First-principles data

| Compound | Space group | System | Theory | Remark | Result |
|---|---|---|---|---|---|
| fluorine-doped silicate glass (SiOF) with 7 at% F (Si<sub>36</sub>F<sub>8</sub>O<sub>68</sub> supercell) | - | reaction Si-F + H2 → Si-H + HF of one molecule with one Si-F bond, at one 1.58 Å bond picked as typical, with the attacked Si bonded to F at 1.58, O at 1.60, O at 1.61 and O at 1.61 Å, and the leaving F to 1 Si | rev-vdW-DF2 on r²SCAN+rVV10 geometries | not checked against measurements; the glass is a bond-switching model | energy of the pre-reaction complex relative to the gas-phase molecule and the bare glass -0.11 eV |
| breakdown of Ti(NH2)I3 already adsorbed on N/Ti-terminated TiN(100) into TiI3* and NH2* | - | - | RPBE//rev-vdW-DF2 | - | activation energy from the adsorbed reactant 1.54 eV |
| zinc blende phase of Al<sub>0.83</sub>Sc<sub>0.17</sub>N with 4.17% of the cations and 4.17% of the N atoms removed to form compensating vacancies | - | stress-free, one quasi-random Al38Sc8N46 cell | r²SCAN+rVV10 | not checked against measurements | energy above the wurtzite phase 71.0 meV per formula unit |
| otherwise H-terminated Si(001)-(2×1) | - | reaction Si2H6(g) → SiH3* + SiH3* (dissociative adsorption) at the two atoms of one dimer (bare Ge and bare Ge), 2.36 nm² cell | transition-state theory on rev-vdW-DF2//r²SCAN+rVV10 | r2SCAN+rVV10 missed its lab check on barriers | log₁₀ of the first-order rate constant for reaction from the adsorbed state, in s⁻¹, at 800 °C 8.2; log₁₀ of the first-order rate constant for reaction from the adsorbed state, in s⁻¹, at 1000 °C 8.9 |
| the gas-phase dissociation RhCp(chd) → RhCp + chd | - | chd: 1,3-cyclohexadiene | PBE0-D3(BJ)//ωB97X-D3(BJ) | not checked against measurements | ΔE<sub>diss</sub>(0 K) 3.34 eV |
| bare anatase TiO<sub>2</sub>(101) | - | top Ti atom (originally bonded to 5 O) carrying 2 OCH3 (the surface has 2 H on its O atoms), 1.55 nm² cell | r²SCAN+rVV10 | - | atomic charge of Ti from Bader analysis 2.35 e; total ligand charge from Bader analysis -1.05 e; Ti atom outward displacement 0.38 Å; d<sub>min</sub>(Ti–surface) 1.95 Å; number of bonds anchoring the titanium atom to the surface that remain 4 |
| the gas-phase dissociation Me2C=CH2 → CH3C(CH2)2 + H | - | parent molecule: isobutene | r²SCAN-D4//ωB97X-D3(BJ) | not checked against measurements | ΔE<sub>diss</sub>(0 K) 3.50 eV |
| alpha-Ga<sub>2</sub>O<sub>3</sub> | R-3c | V_O, charge +2, no free-carrier scattering, 1e20 defects/cm³, 300 K, relaxation-time approximation | HSE06 (partly with r²SCAN force constants) + T-matrix and Boltzmann transport | the same calculation in r2SCAN missed its lab check on dopants that give free carriers; the defect's scattering is probably a little low; the change in the bonds probably reaches beyond the atoms calculated; a lower structure may have been missed; this charge state may not be the stable one | frequency below which phonons contribute 50% of κ<sub>L</sub> 2.5 THz; phonon MFP at 50% thermal conductivity accumulation 51 nm |
| dissociative electron attachment to gas-phase TiF<sub>2</sub>(NH<sub>3</sub>) producing TiF<sub>2</sub>⁻ and NH<sub>3</sub> | - | - | B2GP-PLYP-D3(BJ)//ωB97X-D3(BJ) | not checked against measurements | thermochemical threshold E<sub>th</sub>(0 K) 0.22 eV |
| ZrO<sub>2</sub> with the monoclinic P21/c structure, Ca acceptors on 3.12% of the cation sublattice, O-site vacancies (1.56%) providing charge compensation | - | clamped to the polar phase's (001) plane at +3% biaxial strain, in its own lowest orientation, one quasi-random Zr31CaO63 cell | HSE06 on r²SCAN+rVV10 geometries | not checked against measurements | relative energy (polar Pca2_1 film = 0) -121.2 meV per formula unit |
| base-centered orthorhombic (BCO) TiNi | - | r2SCAN structure, axes a < c < b | LAK + Boltzmann transport with a constant mean free path | the same calculation in r2SCAN missed its lab check | apparent carrier concentration from the magnitude of the mean Hall coefficient at 295 K 3.37 ×10²² cm⁻³; Hall mobility μ<sub>H</sub> at 295 K per nanometer of mean free path 0.898 cm²/(V s) |
| B1 MgO | - | nitrogen–vacancy defect pair (N<sub>O</sub>–V<sub>O</sub>), charge +1 | r²SCAN | - | avg. Bader charge (2 Mg sites, 1.6 Å from defect center) 1.63 e; avg. Bader charge (2 Mg sites, 2.6 Å from defect center) 1.66 e; avg. Bader charge (2 Mg sites, 2.7 Å from defect center) 1.65 e; avg. Bader charge (2 Mg sites, 3.3 Å from defect center) 1.66 e; avg. Bader charge (2 Mg sites, 3.5 Å from defect center) 1.65 e; avg. Bader charge (4 O sites, 3.8 Å from defect center) -1.67 e |
| C at the coherently matched interface of an h-BN bilayer with Cu(111) | - | one solute atom per 0.66 nm², matched at 1:1 surface cells, rotated by 0°, BN strained by 0.7% and 0.7% | RPBE+D4 | not checked against measurements; an idealized interface, with no sites tried inside the BN | impurity segregation energy at the preferred site with respect to an interstitial position in bulk Cu (negative = exothermic) -0.32 eV |
| wurtzite GaN | - | substitutional nickel impurity at the gallium site (Ni<sub>Ga</sub>), neutral, 3 unpaired electrons, averaged over directions | HSE06 (partly with r²SCAN force constants) + T-matrix and Boltzmann transport | the same calculation in r2SCAN missed its lab check; leaves out scattering by the defect's spin or reorientation | 300 K lattice thermal conductivity at a defect density of 1E17 cm-3 239 W/(m K); 300 K lattice thermal conductivity at a defect density of 1E18 cm-3 238 W/(m K); phonon contribution to the thermal conductivity at 300 K with 1 × 10¹⁹ defects per cm³ 237 W/(m K); k<sub>ph</sub> (300 K, defect conc. 1e20 cm⁻³) 223 W/(m K); κ<sub>lat</sub>(300 K) at a defect concentration of 1×10²¹ cm⁻³ 157 W/(m K) |
| Si–Cl scission by aqueous HF<sub>2</sub>⁻ in Si(OSiH<sub>3</sub>)<sub>2</sub>(OH)-Cl (cluster model for residual chlorine in SiO<sub>2</sub>) | - | 3 further explicit waters, etchant at 1 mol/L, direct path with no adduct | LC-ωPBE-D3(BJ)/SMD//B3LYP-D4 | this method missed its lab check | reactant-complex free energy at 25 °C, referenced to the free reactants 23.0 kJ mol⁻¹; ΔG(separated reactants → TS, 25 °C) for concerted Si–F formation and Si–Cl cleavage 46.3 kJ mol⁻¹; ΔG<sub>PC</sub> relative to isolated reactants (T = 25 °C) -37.2 kJ mol⁻¹ |
| elementary step CCC* → C2* + C* on Al<sub>3</sub>Ta(110) with Al termination | - | - | harmonic transition-state theory on rev-vdW-DF2 | this method missed its lab check on barriers; the surface itself rearranges | log10 of the forward rate coefficient in s⁻¹ at 200 °C -16.9; log10 of the forward rate coefficient in s⁻¹ at 300 °C -11.6; log10 of the forward rate coefficient in s⁻¹ at 400 °C -7.9; log10 of the reverse rate constant in s⁻¹ at 300 °C, per site at unit coverages 6.1 |